{"formula": "Y2Rh3Si5", "sg": "Ibam, no. 72", "xc": "r2SCAN", "net magnetization [μB/atom]": 0.00}
{"formula": "Ba2AgSb", "sg": "Fm-3m", "xc": "r2SCAN", "ΔH_f [eV atom⁻¹]": -0.86}
{"formula": "HfZr2Rh3Bi3", "sg": "Imm2, no. 44", "xc": "r²SCAN+D4", "cell volume per atom [Å³/atom]": 21.6}
{"formula": "Re2Rh2Ir", "sg": "Cmcm", "xc": "r2SCAN", "shear modulus of elasticity [GPa]": 190, "Young modulus [GPa]": 485}
{"formula": "PdAgCd2", "sg": "P4/mmm", "xc": "r2SCAN", "net magnetization [μB/atom]": 0.00}
{"formula": "TlI7", "sg": "Pba2, no. 32", "xc": "r²SCAN+rVV10", "calculated energy gap [eV]": 0.82}
{"formula": "NaSc(CO3)2", "sg": "R-3, no. 148", "xc": "r2SCAN", "density [g/cm3]": 2.83, "formation energy with respect to competing phases [meV per atom]": -100, "atomisation energy per atom [eV atom⁻¹]": 5.98}
{"formula": "La12Ni3CdZn3", "sg": "R3", "case": "no spin", "xc": "r²SCAN+rVV10", "ΔH_f [eV atom⁻¹]": -0.20}
{"formula": "Fe7B3", "sg": "P63mc", "xc": "PBE", "ΔH_f [eV atom⁻¹]": -0.24}
{"formula": "NaAuS", "sg": "P42/ncm", "xc": "r²SCAN+rVV10", "density [g/cm3]": 6.19, "formation energy with respect to competing phases [meV per atom]": 30, "atomisation energy per atom [eV atom⁻¹]": 3.39}
{"formula": "cesium azide (CsN3)", "sg": "C2/m, no. 12", "xc": "r2SCAN", "net magnetization [μB/atom]": 0.00}
{"formula": "Fe2RuCl6", "sg": "P-1", "xc": "r²SCAN+rVV10", "maximum local magnetic moment [μB]": 3.49, "μ_0M_s [T]": 0.00, "E(lowest non-FM order) − E(FM) [meV per magnetic atom]": -1}